formula, symmetry, system, functional, separation between the nickel atom and each of its 2 nearest silicon atoms [angstrom], Ni–Si stretching force constant for the 2 nearest Si neighbors [eV/Å²], interatomic distance r(Ni–Si) to the 3rd through 4th closest Si atoms [angstrom], Ni–Si stretching force constant for the 3rd to 4th nearest Si atoms [eV/Å²]
3C-SiC, F-43m, "Ni on C's site, neutral", r2SCAN, 2.06, 16.8, 2.13, 11.4